Simulation summary

a-InGaZnO4 (low density, 5.53 g/cc), 24 Ga atoms, non-defective cell, melt-quench realization 4 by r2SCAN meta-GGA (remark: not checked against measurements; a learned potential made the glass) → atom-to-atom spread (1σ) of the initial-state Ga 1s shift 0.34 eV, minimum minus mean Ga 1s binding energy in the initial-state approximation -0.94 eV, highest initial-state Ga 1s binding energy minus the mean for the same atoms 0.47 eV